{"compound": "hydroxylated monoclinic ZrO2(-111), with 4.5 bridging OH per nm²", "system": "surface Zr atom (bonded to 6 O, and to N of the adsorbate; 1.5 Å below the adsorbate-free surface's top heavy atom; one of 2 alike) beside intact adsorbed HfCp(NMe2)3, coverage 0.75 per nm²", "method": "r2SCAN ΔSCF on r2SCAN+rVV10 geometries", "remark": "its lab check passed, but had no case like this; partly dissociated, with a bond stretched by over 18%; at best metastable, as a reacted form is lower; a bond of the surface opens; less sure, as electrons probably drifted into a level that the hole pulls down; less sure for a transition metal in a compound", "core-level Zr 3d5/2 binding-energy shift (relative to the substrate's own line) [eV]": -0.04, "final-state (screening) part of the Zr 3d5/2 shift (relative to the substrate's own line) [eV]": -0.05}